Computed values

HSE06 predicts that Ca2H(BH4)3 (I-4m2) has a calculated VBM–CBM gap of 4.32 eV.
PBEsol+DMFT at 600 K with U = 5.7 eV, paramagnetic predicts that BeCrCl4 (P42/mcm) (u: 5.7, double counting: following, kelvin: 600) has a maximum persistent local magnetic moment along one axis in the paramagnetic state (DMFT) of 4.0 μ_B and a maximum root-mean-square z component of the instantaneous local moment in DMFT of 4.03 μ_B.
PBE gives Tm(OH)2Cl (#11) (remark: 4f moments left out) a net magnetization of 0.00 μB per atom.
r2SCAN+D4 predicts that C2N4Se2 (#12) has a net magnetization of 0.00 μB per atom.
r2SCAN+rVV10 gives Cs3Y7Se12 (#58) a formation energy from the elements of -2.13 eV/atom.
r2SCANh gives LiBaSb (P63/mmc) a calculated VBM–CBM gap of 1.50 eV.
r2SCAN gives TiV2C3 (#194) an incompressibility of 297 GPa.
r2SCAN+U gives Ac2NiVO6 (#12) a formation energy from the elements of -3.00 eV/atom.
r2SCAN+U gives CrO(AsO4) (P4/n) (element: Li) an average binding energy of interstitial Li of 3.69 eV/atom, an average open-circuit voltage (OCV) for Li insertion of 3.69 V, a volumetric strain ΔV/V0 due to filling with Li of 7.3 %, a number of Li atoms inserted per formula unit of 2 and an E_hull of the Li-filled phase (that phase excluded from the hull) of 116 meV/atom.
r2SCAN gives Ba2Ni5As7 (#115) a mass density of 6.38 g cm⁻³, an energy of cohesion of 3.94 eV/atom and a DOS at EF of 0.58 per eV per atom.
PBE gives cesium hexachloroniobate(V) (#163) a formation energy from the elements of -1.56 eV/atom.
HSE06 gives Tl2HgO2 (C2221) a calculated lowest direct bandgap of 2.09 eV.